formula, space group, case, method, result
InP, -, "(110) film, about 8 Å thick, with Y for the outermost In", HSE06, calculated lowest direct bandgap 1.314 eV
(110) NbNiSi surface, F4̄3m, 7.9 Å film, PBEsol, mean nearest-neighbour (NN) spacing 2.369 Å; slab thickness between the outermost nuclei 6.142 Å; minimum atomic pair distance r_min 2.300 Å
In2Si2O7, C2/m, -, HSE06@PBE, calculated band-gap energy 4.50 eV
Be5CdO6, Cm, -, MACE-MPA-0 (machine-learned potential), volume 8.5 Å³ per atom
(0001) CrSi2-type tantalum digermanide surface, -, 4.5 Å film, AM05, density of states within about 0.2 eV of the Fermi energy 0.580 states/eV per atom
vanadium dioxide, -, "slab model of the (100) surface, about 9 Å thick, with Se for the outermost O", PBE, mean nearest-neighbour (NN) spacing 1.946 Å; out-of-plane distance between the outermost atoms 10.36 Å; d_NN between a substituted site and the rest of the film 2.441 Å
(101̄0) Sc₂AlN₃ surface, P3̄m1, 8.1 Å film, PBEsol, electron affinity 3.21 eV
(101̄0) tantalum mononitride surface, P6̄2m, 16.3 Å film, r2SCAN+SOC, density of states within about 0.2 eV of the Fermi energy 0.226 states/eV per atom